At the WC level, Ba2CoPtN in P4/mmm (remark: not the ground state; doubtful) shows a density of electronic states g(E) within roughly 0.2 eV on either side of the Fermi level of 0.459 states/eV per atom.
At the HSE12 level, BaMn2Al2 in I4/mmm (on the lattice of BaMn2Sn2) shows a density of electronic states g(E) within roughly 0.2 eV on either side of the Fermi level of 0.518 states/eV per atom and a maximum local spin moment of 4.787 Bohr magnetons.
According to GGA-PBEsol, HfAlGe in Cmcm has a density of electronic states g(E) within roughly 0.2 eV on either side of the Fermi level of 0.434 states/eV per atom.
At the r²SCAN level, Ir<sub>8</sub>Ge in I4/mmm (+3% biaxial strain in the (110) plane, other dimensions held) shows a density of electronic states g(E) within roughly 0.2 eV on either side of the Fermi level of 1.179 states/eV per atom, an E(ε) − E(0) of 50.54 meV/atom and a mean biaxial stress (tension positive) of 17.35 GPa.
According to HSE, RhNi3Al4 in P4/mmm has a density of electronic states g(E) within roughly 0.2 eV on either side of the Fermi level of 0.359 states/eV per atom, a G<sub>Hill</sub> of 68.18 GPa, an isotropic Young's modulus in the Voigt–Reuss–Hill (VRH) scheme of 181.7 GPa, a single-crystal elastic constant C11 of 210.4 GPa, a single-crystal elastic constant C12 of 163.2 GPa and a single-crystal elastic constant C13 of 160.8 GPa.
At the BEEF-vdW level, NbGe in Immm shows a density of electronic states g(E) within roughly 0.2 eV on either side of the Fermi level of 0.301 states/eV per atom and an average v<sub>F</sub> of 3.271 10⁵ m/s.
According to LDA, ordered GaTe<sub>0.5</sub>S<sub>0.5</sub> in P4/mmm (at 4 GPa) has a density of electronic states g(E) within roughly 0.2 eV on either side of the Fermi level of 0.337 states/eV per atom and an average v<sub>F</sub> of 9.081 10⁵ m/s.
According to rVV10, Cs2NbBr2I4 in I4/mmm has a density of electronic states g(E) within roughly 0.2 eV on either side of the Fermi level of 1.133 states/eV per atom.
At the r²SCAN level, V<sub>2</sub>RhPt in P4/mmm shows a density of electronic states g(E) within roughly 0.2 eV on either side of the Fermi level of 0.888 states/eV per atom and an average v<sub>F</sub> of 4.048 10⁵ m/s.
At the r²SCAN level, Sc<sub>4</sub>ZrCd<sub>5</sub> in P4/mmm (on the lattice of Sc4ZrZn5) shows a density of electronic states g(E) within roughly 0.2 eV on either side of the Fermi level of 0.903 states/eV per atom.
According to OFR2, Ti<sub>2</sub>Ir<sub>3</sub>CuSi<sub>4</sub> in P-4m2 (on the lattice of Zr2Ir3CuSi4) has a density of electronic states g(E) within roughly 0.2 eV on either side of the Fermi level of 0.568 states/eV per atom.
At the GGA-PBEsol level, MgCoSn in P4/nmm shows a density of electronic states g(E) within roughly 0.2 eV on either side of the Fermi level of 0.727 states/eV per atom, an electron spin polarization in an energy window around E<sub>F</sub> of 9.30 %, a G<sub>Hill</sub> of 25.66 GPa, an isotropic Young's modulus in the Voigt–Reuss–Hill (VRH) scheme of 69.21 GPa, a single-crystal elastic constant C11 of 131.9 GPa and a single-crystal elastic constant C12 of 28.03 GPa.
At the MVS level, MnFe in C2/m shows a density of electronic states g(E) within roughly 0.2 eV on either side of the Fermi level of 1.133 states/eV per atom and an average v<sub>F</sub> of 3.272 10⁵ m/s.
At the SOGGA level, Ti6ZnGa in Pm-3 shows a density of electronic states g(E) within roughly 0.2 eV on either side of the Fermi level of 0.795 states/eV per atom.
According to r²SCAN, AgCu<sub>3</sub> in C2/m (+2.4% biaxial strain in the (001) plane) has a density of electronic states g(E) within roughly 0.2 eV on either side of the Fermi level of 0.294 states/eV per atom, an average v<sub>F</sub> of 10.42 10⁵ m/s, an E(ε) − E(0) of 4.239 meV/atom and a mean biaxial stress (tension positive) of 2.008 GPa.
At the optPBE-vdW level, Ta<sub>3</sub>Co<sub>2</sub>Mo<sub>4</sub> in P-3m1 shows a density of electronic states g(E) within roughly 0.2 eV on either side of the Fermi level of 1.033 states/eV per atom, an electron spin polarization in an energy window around E<sub>F</sub> of 11.06 % and a maximum local spin moment of 1.254 Bohr magnetons.